| Formula | System | Theory | Remark | Result |
|---|---|---|---|---|
| nitrogen on the oxygen site near the interface of a-Al₂O₃ on a-InGaZn₄O₇ | 0.3 Å into the amorphous Al2O3 from interface 1, at a site bonded to 1 Al + 1 Ga + 2 Zn | DFT-HSE06 | one site in one model | total spin magnetic moment (q = +1) 0.00 μ_B; N–O bond length, the shortest bond of the N atom, in charge state +1 1.528 Å; IAO partial charge on N (charge state +1) -0.75 e |
| M-phase (P21/c) Hf₀.₅Zr₀.₅O₂ (011) film with 8 layers of metal ions and vacuum on both sides | Hf and Zr in alternate planes, with 1 NH3 taken up on each face per 38 Å² cell | r²SCAN+rVV10 | not checked against measurements; sensitive to the arrangement of H | cation sublattice layer spacing L1–L2 (L1 at the face with the higher vacuum level E_vac) 1.409 Å; cation sublattice layer spacing L2–L3 (L1 at the face with the higher vacuum level E_vac) 2.203 Å; cation sublattice layer spacing L3–L4 (L1 at the face with the higher vacuum level E_vac) 1.517 Å; cation sublattice layer spacing L4–L5 (L1 at the face with the higher vacuum level E_vac) 2.162 Å; cation sublattice layer spacing L5–L6 (L1 at the face with the higher vacuum level E_vac) 1.516 Å; cation sublattice layer spacing L6–L7 (L1 at the face with the higher vacuum level E_vac) 2.205 Å |
| C on O's site with added H near the interface of amorphous HfO2 on amorphous InGa3Zn2O8 | 1.9 Å into the amorphous InGa3Zn2O8 from interface 1 | TASK | one site in one model; the glass itself may hold the carrier; the passivant doesn't stay bonded at the defect; includes a wider rearrangement of the stack; its depth differs with its charge; the same calculation in HSE06 missed its lab check | thermodynamic transition level ε(+5/-1) relative to the valence band maximum of amorphous InGa₃Zn₂O₈ 2.29 eV |
| a-InGaO (In:Ga = 1:2) | O atom (bonded to 3 Ga at 1.85 to 1.96 Å), defect-free, quenched sample 8 | DFT-r2SCAN | such values missed their lab check; a learned potential made the glass | ¹⁷O quadrupole coupling constant (C_Q) 5.39 MHz; EFG asymmetry parameter η 0.36 |